Calculated properties

## trigonal GaBN2 [P3m1]
optB88-vdW results
lowest zone-center optical phonon frequency (negative if imaginary): 267.5 1/cm

## Cs2AuInBr6 [I4/mmm]
MACE-MPA-0 (machine-learned potential) results
lowest zone-center optical phonon frequency (negative if imaginary): -32.74 1/cm

## HfSTe, nanosheet, under an in-plane biaxial strain of -0.5%
MACE-MPA-0 (machine-learned potential) results
lowest zone-center optical phonon frequency (negative if imaginary): 96.33 1/cm

## monoclinic ordered Ge0.75Si0.25 [C2/m], biaxial ε∥ = -3%, (001) plane
Tersoff (force field) results
lowest zone-center optical phonon frequency (negative if imaginary): 111.0 1/cm

## β-Sn [I41/amd]
PET-OMat-S (machine-learned potential) results
lowest zone-center optical phonon frequency (negative if imaginary): 59.62 1/cm

## trigonal ZrW5N6 [P-31m]
PET-OMat-S (machine-learned potential) results
lowest zone-center optical phonon frequency (negative if imaginary): 112.7 1/cm

## rhombohedral Ti2Si [R-3m]
DFT-PBE results
lowest zone-center optical phonon frequency (negative if imaginary): 241.7 1/cm

## rhombohedral ordered AlAs0.5Sb0.5 [R3m], biaxial ε∥ = -1.5%, (0001) plane
PBE+D3 results
lowest zone-center optical phonon frequency (negative if imaginary): 59.06 1/cm

## trigonal ordered Mg0.5Hg0.5O [P3m1]
PET-OMat-S (machine-learned potential) results
lowest zone-center optical phonon frequency (negative if imaginary): 57.42 1/cm

## tetragonal ordered Sc0.5In0.5N [P-4m2]
DFT-PBEsol results
lowest zone-center optical phonon frequency (negative if imaginary): 160.3 1/cm

## InAl3As4 [P-4m2]
GFN1-xTB (tight binding) results
lowest zone-center optical phonon frequency (negative if imaginary): -34.06 1/cm

## tetragonal ordered InAs0.5P0.5 [P-4m2], biaxial ε∥ = -1.2%, (001) plane
DFT-PBEsol results
lowest zone-center optical phonon frequency (negative if imaginary): 53.89 1/cm

## cubic InW3 [Fm-3m]
PET-MAD-S 1.6 (machine-learned potential) results
lowest zone-center optical phonon frequency (negative if imaginary): 79.50 1/cm

## CdNiO2 [R-3m]
CHGNet 0.3.0 (machine-learned potential) results
lowest zone-center optical phonon frequency (negative if imaginary): 87.00 1/cm

## orthorhombic SnSO4 [Pnma], at 3 GPa
rVV10 results
lowest zone-center optical phonon frequency (negative if imaginary): 16.26 1/cm

## trigonal NaCaLaCl6 [P312]
DFT-PBE results
lowest zone-center optical phonon frequency (negative if imaginary): 40.12 1/cm